Calculated properties

Formula, Symmetry, Method, Mean interband ε2 from 800 to 2500 nm
InIrRuY2, "Imm2, No. 44", r2SCAN meta-GGA, 31
Y4PS3, "Pm-3m, No. 221", r2SCAN meta-GGA, 3.5
CuNiBa2P2, "P-6m2, No. 187", r2SCAN meta-GGA, 12
TiMn2B4, Immm, r2SCAN meta-GGA, 32
Pt6CaB4, "P-3m1, No. 164", r2SCAN meta-GGA, 17
RuCoSi, "P4/nmm, No. 129", r2SCAN meta-GGA, 40
Rh3Mg2Te, "P-3m1, No. 164", r2SCAN meta-GGA, 32
AuCaBa3, "Pm-3m, No. 221", r2SCAN meta-GGA, 30
SnGaCa4N2, "Amm2, No. 38", r2SCAN meta-GGA, 10
In3PdCa4, "P4/mmm, No. 123", r2SCAN meta-GGA, 17
NiRhSn4, P4/mmm, r2SCAN meta-GGA, 26
AuAg3, "Pmmm, No. 47", r2SCAN meta-GGA, 17
PdZr2Si2, "C2/m, No. 12", r2SCAN meta-GGA, 33
PtPdNbTa, "P4mm, No. 99", r2SCAN meta-GGA, 34
Cu2LaSbAs, "P4/nmm, No. 129", r2SCAN meta-GGA, 20
Ca2NiIr3, R-3m, r2SCAN meta-GGA, 54
Zn2Ru2YC, "P4/mmm, No. 123", r2SCAN meta-GGA, 27
In3IrCa3Ge2, "P-62m, No. 189", r2SCAN meta-GGA, 17
PdSr2Si3, "Fmmm, No. 69", r2SCAN meta-GGA, 18
Ga16Ni3Sc4, "P4/mmm, No. 123", r2SCAN meta-GGA, 42
Cu3Ag, C2/m, r2SCAN meta-GGA, 5.6
Ni9Cr2Mo, "P4/mmm, No. 123", r2SCAN meta-GGA, 56
Zn2Pt9W, "P4/mmm, No. 123", r2SCAN meta-GGA, 50
Co2Mn, "Cmcm, No. 63", r2SCAN meta-GGA, 29